DFT results

Crystal; Space group; System; expt.; Method; Result
SrPd2As2; I4/mmm; -; superconducting temperature 0.92 K (ThCr2Si2 type, collapsed tetragonal); isotropic Eliashberg theory in PBEsol; isotropic Migdal–Eliashberg critical temperature 1.6 K
MnCl; C2/m; -; -; DFT-r2SCAN; atomic volume 21.9 Å3/atom
Mn3Ga4Si3N10; C2; -; -; DFT-r2SCAN; "max. atomic moment 3.78 μB; spontaneous magnetization 0.00 T; min(E_non-FM) − EFM -296 meV per magnetic atom"
AgHgAsTe3; Cc; compare: mixture; -; DFT (LDA); calculated LDA band gap 0.00 eV
LiCr2VO7; P1; -; -; r2SCAN+U; atomic volume 11.5 Å3/atom
Mg5CoO6; C2/m; -; -; PBE+U; "max. atomic moment 2.57 μB; spontaneous magnetization 0.00 T; min(E_non-FM) − EFM -1 meV per magnetic atom"
Pt3Al2; C2/m; -; -; DFT-PBE; calculated band gap 0.00 eV
Cs7Cu2Cl11; Pmm2; -; -; r2SCAN+rVV10; "ρ_calc 3.92 g/cm3; energy relative to competing phases 59 meV atom⁻¹; cohesive energy Ec 3.26 eV atom⁻¹"
ordered Ba0.25Sr0.25Ca0.5; P4mm; -; -; DFT-r2SCAN; atomic volume 52.0 Å3/atom
BaSrNiPoO6; I-4; transition: Néel; -; r2SCAN+U fit to orders, mean field; mean-field Néel temperature T_N from energy mapping 179 K
Ti3O; R-3m; -; -; DFT-r2SCAN; ΔEf -1.43 eV atom⁻¹
NbMo3Co3; P-6m2; -; -; r2SCAN+rVV10; atomic volume 13.6 Å3/atom